DFT results

Calculations on the (110) facet of Ta5Nb4Ru (P4/mmm, #123) (9.1 Å film) with r²SCAN yield a ⟨d_NN⟩ of 2.720 angstrom, a film thickness (nucleus to nucleus) of 6.922 angstrom and a shortest interatomic contact of 2.561 angstrom.
Calculations on the (010) surface of Ga6PAs5 (Cm) (6.0 Å film) with r²SCAN yield a ⟨d_NN⟩ of 2.408 angstrom, a film thickness (nucleus to nucleus) of 4.449 angstrom and a shortest interatomic contact of 2.379 angstrom.